Computed values

Task: estimate the transition-state theory on rev-vdW-DF2//r²SCAN+rVV10 (no better than guessing on published processes) result for the initial uptake of tricarbonyl(trimethylenemethane)ruthenium after the inhibitor trimethoxy(propyl)silane (100 Pa; a layer with a one-molecule gap in each cell wherever it stays) on amorphous WO3 with 4.1 OH per nm² (a model of tungsten's native oxide) versus amorphous SiO2 with 4.1 OH per nm² (precursor at 10 Pa) (remark: this method missed its lab check on sticking probabilities; first steps on ideal surfaces, not a film's selectivity; one patch of a glass that a learned potential made; the limits are for a further step that takes 1 s or no time; the reference surface relaxed to a lower form; the slab has a lower form; this approach missed its lab check on selectivity; uptake on oxidised W is rough).
Answer: lower limit of log10 of the uptake rate on oxidised W over that on SiO<sub>2</sub> at 150 °C -6.6, lower limit of log10 of the uptake rate on oxidised W over that on SiO<sub>2</sub> at 250 °C -7.9, lower limit of log10 of the uptake rate on oxidised W over that on SiO<sub>2</sub> at 350 °C -8.0, upper limit of log10 of the uptake rate on oxidised W over that on SiO<sub>2</sub> at 150 °C 0.9, upper limit of log10 of the uptake rate on oxidised W over that on SiO<sub>2</sub> at 250 °C 3.0 and upper limit of log10 of the uptake rate on oxidised W over that on SiO<sub>2</sub> at 350 °C 4.7